DFT results

With r2SCAN, we obtain for CaRuIrGe2 (I-4m2) a resistivity × MFP, worst axis of 20.7 ×10⁻¹⁶ Ω m².
Calculations on YZn6Ga2 (P4/mmm) with r2SCAN yield a resistivity × MFP, worst axis of 15.8 ×10⁻¹⁶ Ω m².
With r2SCAN, we obtain for InCu2S3 (Cc, no. 9) a resistivity × MFP, worst axis of 32.9 ×10⁻¹⁶ Ω m².
Calculations on Zn3Yb2Ge3 (C2/m, no. 12) with r2SCAN yield a resistivity × MFP, worst axis of 38.0 ×10⁻¹⁶ Ω m².
Calculations on AuSc3C (I4/mcm, no. 140) with r2SCAN yield a resistivity × MFP, worst axis of 28.6 ×10⁻¹⁶ Ω m².
With r2SCAN, we obtain for RuMg2Sc2 (I4/mmm, no. 139) a resistivity × MFP, worst axis of 19.0 ×10⁻¹⁶ Ω m².
With r2SCAN, we obtain for Al7Ru5Zr6 (P63/mcm, no. 193) a resistivity × MFP, worst axis of 38.0 ×10⁻¹⁶ Ω m².
Calculations on La3AuGe (P-1) with r2SCAN yield a resistivity × MFP, worst axis of 42.0 ×10⁻¹⁶ Ω m² and a transport spin polarization Pt of 8 %.
Calculations on Co2CaB2N (I4/mmm, no. 139) with r2SCAN yield a resistivity × MFP, worst axis of 47.0 ×10⁻¹⁶ Ω m².
With r2SCAN, we obtain for CrVB4 (I-4m2, no. 119) a resistivity × MFP, worst axis of 80.8 ×10⁻¹⁶ Ω m².
Calculations on Pd2Sr5Ge (I4/mcm, no. 140) with r2SCAN yield a resistivity × MFP, worst axis of 40.9 ×10⁻¹⁶ Ω m² and a transport spin polarization Pt of -10 %.
With r2SCAN, we obtain for Hf5Si3N (P63/mcm, no. 193) a resistivity × MFP, worst axis of 34.6 ×10⁻¹⁶ Ω m².
Calculations on Sc4RuCu3 (P4/mmm) with r2SCAN yield a resistivity × MFP, worst axis of 11.0 ×10⁻¹⁶ Ω m².
Calculations on In2AgBaGe (Imm2, no. 44) with r2SCAN yield a resistivity × MFP, worst axis of 41.8 ×10⁻¹⁶ Ω m².
Calculations on VPd6Au2 (P-62m) with r2SCAN yield a resistivity × MFP, worst axis of 32.5 ×10⁻¹⁶ Ω m².
With r2SCAN, we obtain for LaYS2 (R3m) a resistivity × MFP, worst axis of 68.6 ×10⁻¹⁶ Ω m².
Calculations on Sc2NiCu (P4/mmm) with r2SCAN yield a resistivity × MFP, worst axis of 8.38 ×10⁻¹⁶ Ω m².
Calculations on HfTiBi4 (I422) with r²SCAN+rVV10 yield a resistivity × MFP, worst axis of 49.8 ×10⁻¹⁶ Ω m².
Calculations on RhCu2Zn4 (Cmmm) with r2SCAN yield a resistivity × MFP, worst axis of 14.6 ×10⁻¹⁶ Ω m².
Calculations on ZnRh5Ta4 (P4/mmm, no. 123) with r2SCAN yield a resistivity × MFP, worst axis of 11.0 ×10⁻¹⁶ Ω m².
Calculations on Ru2NiCoLa8 (P2/m, no. 10) with r2SCAN yield a resistivity × MFP, worst axis of 33.3 ×10⁻¹⁶ Ω m².
Calculations on Co3Si (I4/mcm, no. 140) with r2SCAN yield a resistivity × MFP, worst axis of 18.2 ×10⁻¹⁶ Ω m² and a transport spin polarization Pt of -6 %.
With r2SCAN, we obtain for Ga4YLi (P-6m2, no. 187) a resistivity × MFP, worst axis of 115 ×10⁻¹⁶ Ω m².
With r2SCAN, we obtain for PdNbTi (P-3m1, no. 164) a resistivity × MFP, worst axis of 13.7 ×10⁻¹⁶ Ω m².